Calculated properties

Calculations on Li2TiGeO5 (space group P4/nmm) (at 15 GPa) with DFT-PBEsol yield a hole conductivity effective mass (directional harmonic mean) of 1.367 m₀.
With optB88-vdW, we obtain for TaWMo₂S₈ (space group P6̄m2, No. 187) (remark: doubtful) an average DOS within approximately ±0.4 eV of the Fermi level of 0.174 states/eV per atom.